Calculated properties

Heusler YPd₂Bi by r2SCAN → optical dielectric constant (real part, 633 nm) -12, imaginary dielectric function ε_2(633 nm) 17
Y₃RhAg₂ (P3̄m1) by r2SCAN → optical dielectric constant (real part, 633 nm) -3.6, imaginary dielectric function ε_2(633 nm) 8.0
m-tantalum trisulfide by r²SCAN+rVV10 → optical dielectric constant (real part, 633 nm) 12, imaginary dielectric function ε_2(633 nm) 2.7
Ti₂Ir₃Zn (P4/mmm) by r2SCAN → optical dielectric constant (real part, 633 nm) 8.4, imaginary dielectric function ε_2(633 nm) 23
YMgIn (P6₃/mmc) by r2SCAN → optical dielectric constant (real part, 633 nm) 0.34, imaginary dielectric function ε_2(633 nm) 13
SrLaIn₄ (Imm2) by r2SCAN → optical dielectric constant (real part, 633 nm) -2.3, imaginary dielectric function ε_2(633 nm) 23
Pt₃In (P6₃/mmc) by r2SCAN → optical dielectric constant (real part, 633 nm) -0.70, imaginary dielectric function ε_2(633 nm) 26
Mg8Rh2Ag (Cmmm) by r2SCAN → optical dielectric constant (real part, 633 nm) -6.2, imaginary dielectric function ε_2(633 nm) 15
Li₅Cu₄P₆ (Immm) by r2SCAN → optical dielectric constant (real part, 633 nm) 4.3, imaginary dielectric function ε_2(633 nm) 3.8
Mg₆CuSi (Amm2) by r2SCAN → optical dielectric constant (real part, 633 nm) -18, imaginary dielectric function ε_2(633 nm) 18
L21 Au₂CuAl by r2SCAN → optical dielectric constant (real part, 633 nm) -9.5, imaginary dielectric function ε_2(633 nm) 5.8
lukkulaisvaaraite (Ag₂Pd₁₄Te₉) by r2SCAN → optical dielectric constant (real part, 633 nm) -7.4, imaginary dielectric function ε_2(633 nm) 17
TaNb₂W (Fm3̄m) by r2SCAN → optical dielectric constant (real part, 633 nm) 0.03, imaginary dielectric function ε_2(633 nm) 21
NaCl-type americium antimonide by r²SCAN+rVV10 → optical dielectric constant (real part, 633 nm) 2.0, imaginary dielectric function ε_2(633 nm) 6.4
KHgAs (P6₃/mmc) by r²SCAN+rVV10 → optical dielectric constant (real part, 633 nm) 8.7, imaginary dielectric function ε_2(633 nm) 4.9
Tl₃Ag₂PaSe₆ (C2/m) by r²SCAN+rVV10 → optical dielectric constant (real part, 633 nm) 7.3, imaginary dielectric function ε_2(633 nm) 9.8